amorphous SiO2 with 4.1 F/nm², ligand transfer F* + Ga(CH3)3 → CH3* + GaF(CH3)2, which hands CH3 to a top Si atom (originally bonded to 3 O and 1 F), 1.45 nm^2 surface supercell / transition-state theory on r2SCAN+rVV10 (remark: this method missed its lab check on barriers; one patch of a glass that a learned potential made; the surface is metastable, as it has a lower form) / log10 of the pseudo-first-order rate constant in s⁻¹ per free site, from the gas at 1 Torr and 150 °C: -10.5 / log10 of the pseudo-first-order rate constant in s⁻¹ per free site, from the gas at 1 Torr and 250 °C: -8.7 / log10 of the pseudo-first-order rate constant in s⁻¹ per free site, from the gas at 1 Torr and 350 °C: -7.5 / log10 k (k in s⁻¹) at 150 °C, starting from the adsorbed state: -5.5 / log10 k (k in s⁻¹) at 250 °C, starting from the adsorbed state: -2.5 / log10 k (k in s⁻¹) at 350 °C, starting from the adsorbed state: -0.4
HfO2 [Pca21], Sc on Hf's site next to Zr on Hf's site, charge 0, spin 1/2, about C1 symmetry, nucleus: Hf with 7 O at 2.03 to 2.24 Å, 2.24 Å from the atom with the most spin / r2SCAN on HSE06 geometries (remark: the electron may be partly the host's own; the isotropic part lacks core polarization) / isotropic hyperfine coupling constant of ¹⁷⁷Hf: -15.0 MHz / ¹⁷⁷Hf dipolar HFC A_dip (A∥ = A_iso + 2A_dip): 0.25 MHz